Computed values

Li₆NI₃ (space group P-3m1)
functional: MACE-MPA-0 (machine-learned potential)
Voigt–Reuss–Hill shear modulus: 17.16 GPa
aggregate Young's modulus Y (VRH): 42.49 GPa
single-crystal elastic constant C11: 46.83 GPa
single-crystal elastic constant C12: 20.36 GPa
single-crystal elastic constant C13: 12.34 GPa
single-crystal elastic constant C33: 59.52 GPa

MgZrIrMn (space group F-43m)
functional: PBEsol
ΔHf: -0.28 eV atom⁻¹

Co₂PtNiAlSi (space group I2₁2₁2₁), (100) in-plane biaxial strain of -1.5%, no out-of-plane cell relaxation
functional: LAK
DOS near EF (about ±0.4 eV): 0.731 states/eV per atom

Sr₂CuS₃ (space group Immm)
functional: PBEsol
wavenumber of the lowest-lying optical phonon at the Brillouin zone centre (negative if imaginary): 76.54 cm^-1

Sn₃SeTeS (space group C2)
functional: PET-MAD-S 1.6 (machine-learned potential)
remark: doubtful: the cells may differ in a second way, such as a distortion that only some of them made, so their differences needn't come from the stated change
highest Γ-point phonon frequency of the simulation cell: 178.1 cm^-1

La₂Ni₂GeSi (space group P-6m2)
functional: HSE06
remark: without LO-TO splitting
highest optical phonon frequency at Γ: 291 cm^-1

AgInCl₄ (space group I-4), at p = 6 GPa
functional: r2SCAN
lattice parameter along the a axis: 5.309 Å
length of lattice vector c: 9.732 Å
volumetric mass density: 4.413 g/cm3
nearest-neighbor distance averaged over all atoms: 2.386 Å
smallest first-neighbour distance of indium: 2.364 Å
maximum first-shell bond length around indium: 2.364 Å

GaAl₅N₅P (space group R3)
functional: SG4
hole effective mass (harmonic mean over directions): 0.740 m_0

Ba₄Pd₄Te₃Se (space group Imm2)
functional: SevenNet-0 (machine-learned potential)
cell volume per atom: 29.3 Å^3/atom

Sr₂MnO₂F₂ (space group I4/mmm)
functional: MACE-MPA-0 (machine-learned potential)
remark: not the ground state; doubtful: it relaxed to a cell whose proportions differ from the given one's by over 8%
cell volume per atom: 15.6 Å^3/atom

Be₄CdTe₅ (space group I-4m2), [001] axis strained uniaxially by -0.8%
functional: GFN1-xTB (tight binding)
remark: without LO-TO splitting
highest optical phonon frequency at Γ: 637 cm^-1

LiAlO₂ (space group I-42d)
functional: DD-RSH-CAM
computed Eg: 9.53 eV

K₅AuI₂Br₂ (space group Cm)
functional: r2SCAN
average distance between I and its 6 nearest neighbours: 3.492 Å
average distance between Br and its 6 nearest neighbours: 3.346 Å

Hg₇S₂Se₂Te₃ (space group R3m)
functional: PBEsol
ΔHf: -0.15 eV atom⁻¹

ZrVAg (space group P4/nmm), at p = 7.5 GPa
functional: r2SCAN-L
cell volume per atom: 17.0 Å^3/atom

AgBa₂Br₅ (space group C2/c)
functional: MGGAC
computed direct band gap: 3.399 eV